Computed values

magnesite (magnesium carbonate), biaxially strained by -1% in the (0001) plane by PBE+D4 => CBM effective mass 1.15 m_0
dimagnesium silicate (Mg2SiO4) (Fd-3m), +2.4% axial strain along [001] at fixed cross-section by LAK => CBM effective mass 0.39 m_0
TiSi3C4 (P3m1) by DFT-PBEsol => CBM effective mass 1.03 m_0
ferroelectric lithium metaniobate, under 16 GPa by LAK => CBM effective mass 1.25 m_0
rock-salt barium monosulfide, biaxially strained by -2% in the (001) plane by GLLB-SC (remark: doubtful) => CBM effective mass 0.45 m_0
antifluorite dilithium oxide, under 2.5 GPa by GLLB-SC => CBM effective mass 0.58 m_0
CsCaH3 (Pm-3m) by PBE+D3(BJ) => CBM effective mass 0.45 m_0
ZrTiNi2Sn2 (P-4m2) by DFT-PBE => CBM effective mass 0.66 m_0
ordered Ge0.25Si0.75 (P3m1) by SCAN => CBM effective mass 0.28 m_0
LiO3Br (R3m) by DFT-PBE => CBM effective mass 0.84 m_0
zinc-blende CdTe (F-43m) by PW91 => CBM effective mass 0.06 m_0 [lab value: electron mass 0.1 m_e (298 K)]
antifluorite Li2S (Fm-3m), +1.2% biaxial strain in the (111) plane by AM05 => CBM effective mass 0.40 m_0